Computed values

According to r2SCAN, a Hf vacancy neighboring Ta at the Hf position in monoclinic HfO4Zr [No. 7] (an ordered alloy) (remark: the host may rearrange around Ta_Hf–v_Hf(0); the host may rearrange around v_Hf(-1); v_Hf can rearrange into a lower defect) has a binding energy (positive if they attract) (Ta_Hf(+1) + v_Hf(-1) → Ta_Hf–v_Hf(0)) of 0.41 eV.
According to PBE0, S at the O position neighboring Li at the Ga position in β-Ga2O3 [No. 12] (remark: Li_Ga–S_O(+4) has rearranged away from the named sites; S_O(+4) may not be converged; the host may rearrange around S_O(+4)) has a binding energy (positive if they attract) (Li_Ga(0) + S_O(+4) → Li_Ga–S_O(+4)) of 6.43 eV.
According to r2SCAN with HSE06 band edges, a La antisite on the Zn site in orthorhombic As3LaZn3 [No. 62] (site 4c at 0.05 0.25 0.77) (remark: further charges may be stable) has a transition level above valence band (+1/0) of 0.44 eV and a transition level below conduction band (+1/0) of 0.01 eV.
At the HSE06 level, F at the O position in diopside (CaMgO6Si2) [No. 15] (site 8f at 0.14 0.25 0.68) shows a transition level above valence band (+1/-1) of 5.67 eV and a transition level below conduction band (+1/-1) of 1.34 eV.
According to r2SCAN, the (110) surface of orthorhombic Pd5Y3 [No. 63] (terminated by half a plane of Pd, with Y beneath) has a surface energy of 1.30 J/m².
At the r2SCAN level, the (10-11) surface of trigonal FOY (F-terminated, with Y beneath) shows an outer atoms move out from slab middle (F) of 0.02 Å.
According to r2SCAN+rVV10 with HSE06 band edges, F at the O position in triclinic C8H13CdCl2N5O4 [No. 2] (site 2i at 0.22 0.92 0.41, in equilibrium with the phases into which the crystal would decompose) (remark: further charges may be stable) has a formation energy with Fermi level at valence band top (charge +1) of -0.08 eV and a formation energy with Fermi level at valence band top (charge -1) of 4.26 eV.
According to r2SCAN with HSE06 band edges, N at the Te position in monoclinic Cu2HgS3SiTe [No. 8] (in the growth that favours it most) has a formation energy with Fermi level at valence band top (charge 0) of 3.45 eV and a formation energy with Fermi level at valence band top (charge -1) of 3.50 eV.
According to r2SCAN, the (100) surface of tetragonal Au3Ge4La2Pd [No. 99] (LaPdAuGe2-terminated, with LaAu2Ge2 beneath and, on the other side, LaAu2Ge2-terminated, with LaPdAuGe2 beneath) has a mean surface energy of 1.04 J/m² and a mean tensile surface stress averaged over directions of 2.4 N/m.
At the r2SCAN level, dilute B at the P position in orthorhombic CoMnP [No. 62] shows a heat of solution at saturation of 0.45 eV, a change of volume of -4.6 Å³ per solute atom and a solute moment of -0.2 μB.
According to r2SCAN, Ga on Zr's site next to Ge on Zr's site in monoclinic ZrO2 [P21/c] (remark: the host may rearrange around Ga_Zr–Ge_Zr(+1)) has a transition level above valence band (+1/0) of 0.02 eV.
According to HSE06, the (110) surface of tetragonal MgNi2O4 [No. 88] (Mg-terminated, with O beneath, from the bulk band edges) has an ionization potential of 5.45 eV.
According to HSE06, I at the Te position in tetragonal BeCd3Te4 [No. 121] has a transition level above valence band (+1/0) of 2.05 eV and a transition level below conduction band (+1/0) of 0.02 eV.
At the r2SCAN level, the (Nb_Pd + Pd_Nb) defect complex in orthorhombic NbPdSi [No. 62] (charge: 0) shows an energy to exchange two nearby atoms of 1.33 eV.
At the r2SCAN level, a Cd vacancy neighboring As at the Te position in sphalerite-type CdTe (remark: the host may rearrange around As_Te–v_Cd(-1); As_Te–v_Cd can rearrange into a lower defect) shows a transition level above valence band (-1/-2) of 0.53 eV.
According to HSE06, the (001) surface of harmunite (CaFe2O4) (O-terminated, with O and Ca beneath, from the bulk band edges) has an ionization potential of 6.50 eV.
According to HSE06, O at the N position in pyrite-type GeN2 (remark: further charges may be stable) has a transition level above valence band (+1/-1) of 1.20 eV and a transition level below conduction band (+1/-1) of 2.66 eV.
According to r2SCAN, the (110) surface of orthorhombic C2Ge2La5 [No. 55] (Ge-terminated, with Ge and La beneath and, on the other side, La-terminated, with La and C beneath) has a mean surface energy of 0.99 J/m² and a mean tensile surface stress averaged over directions of 1.1 N/m.
According to r2SCAN+rVV10 with HSE06 band edges, S vacancy in orpiment (As2S3) [P21/c] (site 4e at 0.39 0.62 0.9) (remark: further charges may be stable) has a transition level above valence band (+2/0) of 0.45 eV, a transition level below conduction band (+2/0) of 2.27 eV, a transition level above valence band (0/-2) of 2.23 eV and a transition level below conduction band (0/-2) of 0.50 eV.
According to r2SCAN+U, the (010) surface of monoclinic CuF4Ni [No. 14] (terminated by 2 F, with CuNi beneath) has an empty surface states below conduction bottom of 0.32 eV and a tensile surface stress averaged over directions of 2.1 N/m.
According to r2SCAN+rVV10 with HSE06 band edges, BaY2Te4 [Pnma] has a p type limit above valence band of -0.60 eV and a n type limit below conduction band of -0.86 eV.
At the r2SCAN with HSE06 band edges level, a B vacancy in orthorhombic B5IMg8N10 [No. 74] (site 8h at 0 0.11 0.1) shows a transition level above valence band (0/-1) of 3.14 eV and a transition level below conduction band (0/-1) of 0.79 eV.
At the r2SCAN+rVV10 level, monoclinic Ag2CdSSe3Sn [No. 8] shows a volume of 26.6 Å³ per atom.
According to r2SCAN, a random alloy of Nb1.5Sb0.5O5 [C2/c] has a volume of 11.9 Å³ per atom.
At the r2SCAN with HSE06 band edges level, H at an interstitial site in orthorhombic O2Te [No. 43] (in the growth that favours it most) shows a formation energy with Fermi level in mid gap of 0.61 eV.
At the r2SCAN+rVV10 level, the (110) surface of orthorhombic Bi5InLa2 [No. 65] (terminated by half a plane of InBi, with Bi beneath) shows a work function of 3.94 eV.
According to r2SCAN, the (100) surface of cubic CuTe2 [No. 205] (Te-terminated, with Cu beneath) has a work function of 4.87 eV.
According to r2SCAN, the (100) surface of orthorhombic Cu4Hf3Si4 [No. 71] (Cu4Hf3Si4-terminated, with Cu4Hf3Si4 beneath) has an outer atoms move out from slab middle (Cu) of -0.02 Å and an outer atoms move out from slab middle (Si) of 0.12 Å.
According to r2SCAN, La_i migration in polar orthorhombic HfO2 [No. 29] (q=+3) (remark: In r2SCAN a form with the displaced host atom further from the guest, or the host further rearranged, lies up to 0.3 eV below the lowest compact form; The r2SCAN search in 96 sites also met a path whose top is at only about 2.9 eV) has a migration barrier (along [0 0 1]) of 3.14 eV, a upper bound on the migration barrier (within the (0 1 0) plane) of 3.35 eV and a upper bound on the migration barrier (in all three dimensions) of 4.03 eV.
According to r2SCAN, the (001) surface of Ba7In2Se6F8 [C2/m] (ending in half a plane of BaF2 over Ba, from the bulk band edges) has an ionization potential of 4.32 eV.
At the r2SCAN+rVV10 with HSE06 band edges level, Ni at the vanadium position in monoclinic O5V2 [No. 12] (remark: further charges may be stable) shows a transition level above valence band (+3/+2) of 0.49 eV, a transition level below conduction band (+3/+2) of 2.64 eV, a transition level above valence band (+2/-1) of 1.97 eV, a transition level below conduction band (+2/-1) of 1.17 eV, a transition level above valence band (-1/-2) of 2.74 eV and a transition level below conduction band (-1/-2) of 0.40 eV.
According to r2SCAN with HSE06 band edges, Au on Ti's site in rutile TiO2 [P42/mnm] (remark: further charges may be stable) has a unpaired electrons (charge +1) of 0.00, a unpaired electrons (charge -1) of 0.00, a unpaired electrons (charge -2) of 1 and a unpaired electrons (charge -3) of 0.00.